We ran DFT (PBEsol) on W substituting for Ru at the Σ3 (111)[1-10] symmetric tilt grain boundary in CsCl-type RuAl (one solute atom per 0.62 nm²) (remark: not checked against measurements) and found that its minimum segregation energy over all sites, relative to a substitutional site in bulk RuAl (negative if bound) is -0.80 eV.